When magnesium tin oxide (MgSn<sub>3</sub>O<sub>4</sub>) (space group Cmcm) is calculated with DFT (r2SCAN), the density of electronic states g(E) within roughly 0.4 eV on either side of the Fermi level is 0.153 states/eV per atom.
We ran DFT-LDA on V<sub>4</sub>SiTe<sub>8</sub> (space group F-43m) (remark: doubtful: the run may have ended in a false, metastable or unconverged electronic or spin state) and found that its density of electronic states g(E) within roughly 0.4 eV on either side of the Fermi level is 0.710 states/eV per atom, its spin polarisation near the Fermi level is 1.15 % and its max. atomic spin moment m<sub>s</sub> is 0.764 μ_B.